1. NaAg(IO3)2 in P21/c: DFT-r2SCAN formation energy per atom -0.6 eV/atom
2. rhombohedral Rb₃InAs₂ in R3̄m: r²SCAN+rVV10 formation energy per atom -0.5 eV/atom
3. orthorhombic Cs₂CuP in Cmcm: DFT-r2SCAN formation energy per atom -0.4 eV/atom
4. hexagonal Re₄Tc in P6₃/mmc: DFT-r2SCAN formation energy per atom 0.0 eV/atom
5. cubic HfTiRe₂ in Fm3̄m: DFT-PBE formation energy per atom -0.3 eV/atom
6. rhombohedral Na₂LiHSe₂ in R3m: DFT-PBE formation energy per atom -0.8 eV/atom
7. orthorhombic KLuZnS₃ in Cmcm: HSE06+D3 formation energy per atom -1.7 eV/atom
8. orthorhombic Pr₂Pt₈B in Amm2: r²SCAN+rVV10 formation energy per atom -0.8 eV/atom